Simulation summary

Crystal & Space group & Functional & Bulk modulus [GPa] \\
\hline
Zn2HfO4 & Imma, orthorhombic & GGA-PBEsol & 160 \\
Y2Au2Ga & Cmmm, orthorhombic & GGA-PBEsol & 84 \\
ScNb2Mn3 & P4/mmm, tetragonal & GGA-PBEsol & 175 \\
EuFeGe3 & I4mm & SevenNet-l3i5 (machine-learned potential) & 87 \\
Zn2CoSn & P6_3/mmc, hexagonal & MACE-MPA-0 (machine-learned potential) & 108 \\
BaGeS2 & Pm, monoclinic & PET-OMAD-S (machine-learned potential) & 42 \\
ScAgGa2 & P4/mmm, tetragonal & HSE & 85 \\
TiTa2W3 & Amm2, orthorhombic & EAM (force field) & 215 \\
ReWS3Se & P3m1 & HSE06+D3(BJ) & 74 \\
Ta5Mo2 & R-3m, rhombohedral & GGA-PBEsol & 226 \\
MgPt3O6 & Cmmm, orthorhombic & GGA-PBEsol & 210 \\
lithium rhenate(VII) & I-4, tetragonal & GGA-PBEsol & 14 \\
LaZr3 & P-6m2, hexagonal & HSE & 68 \\
LaRuCoAs2 & I-4m2, tetragonal & MACE-MPA-0 (machine-learned potential) & 91 \\
Ta2Ti4C3 & P3m1, trigonal & SevenNet-0 (machine-learned potential) & 164 \\
RuNiSn4 & R-3m, rhombohedral & GGA-PBEsol & 107 \\